Calculations on hydrolytic cleavage of the indium–arsenic bond of the InAs model compound InCl2(H2O)-AsH2 by H3O⁺ in aqueous acid (3 additional explicit water molecules, 1 M etchant, hydrolysis) with r2SCAN-D4/SMD//B3LYP-D4 (remark: this method missed its lab check; includes the metal's uptake of water; the metal may hold too few waters) yield a TS1 free energy relative to the separate reactants at 25 °C (2 H transfers) of 60.9 kJ mol⁻¹.
Calculations on a vacuum-separated HfO2 (100) slab containing 6 cation planes and constructed from the non-centrosymmetric orthorhombic structure (space group Pca2_1) (Ca-doped in the outermost cation plane, 1 Hf replaced and 1 O removed per 1×2 cell of 51 Å², no adsorbates, polar axis c) with r2SCAN+rVV10 (remark: not checked against measurements; the doped film is only metastable) yield a solution energy per calcium atom from rock-salt CaO, releasing monoclinic HfO2 of -0.164 eV per Ca and a doping-induced change in the vacuum level difference (dopant-side surface minus opposite surface) of -0.90 eV.
With r²SCAN, we obtain for a Ga atom (bonded to 5 O; 2.36 Å from the defect) at an O vacancy with one H 4.1 Å away (charge -1; as H on metal; the missing O was bonded to 1 In and 2 Ga; the metals nearest to the vacant site are In at 1.6 Å, In at 1.6 Å, In at 2.9 Å, In at 3.2 Å and Ga at 3.5 Å) in amorphous ternary oxide containing indium and gallium in a mole ratio of 2 to 1 (remark: such values missed their lab check; a learned potential made the glass; metals trap two of the electrons, and in HSE06 such forms are almost never as stable as charge +1) a ⁷¹Ga QCC (C_Q) of 18.4 MHz and an electric-field-gradient (EFG) asymmetry η of 0.69.
With r²SCAN, we obtain for P-doped SnO2 (P42/mnm, 2.08% of Sn sites substituted, 5.7×10²⁰ cm⁻³) (neutral dopants in a periodic supercell, undoped r2SCAN lattice parameters, without SOC) (remark: not checked against measurements) an E_F − E_C (undoped host with the same number of electrons in jellium) of 0.900 eV.